Computed values

* monoclinic ZrO2 (space group P21/c), N on O's site next to a vacancy of O, charge 0, spin 1/2, on the O site with 4 Zr at a mean 2.21 Å and the O site with 3 Zr at a mean 2.09 Å, about C1 symmetry, nucleus: Zr with 6 O at 2.04 to 2.27 Å, with the most spin: r²SCAN on HSE06 geometries (remark: not checked against measurements) ⁹¹Zr quadrupole coupling constant CQ -53.4 MHz
* ordered Hf0.5Zr0.5O2 (space group Pc, #7), hydrogen–vacancy defect pair (H_i–V_O), polar orthorhombic phase, Hf and Zr in alternate (001) planes, charge -2, spin 1/2, on the O site with 1 Hf and 2 Zr at a mean 2.11 Å, about C1 symmetry, nucleus: Zr with 1 H at 2.10 Å and 6 O at 2.10 to 2.75 Å, 3.17 Å from the atom with the most spin: hybrid DFT (HSE06) (remark: not checked against measurements) ⁹¹Zr quadrupole coupling constant CQ 27.3 MHz, EFG asymmetry parameter η 0.49